Mg$_2$Ni$_2$Sn in C2/c, monoclinic was studied in r²SCAN, where its ⟨V$_{Bader}$⟩(Mg) equals 6.3 Å^3, its ⟨V$_{Bader}$⟩(Ni) equals 21.5 Å^3 and its ⟨V$_{Bader}$⟩(Sn) equals 27.3 Å^3.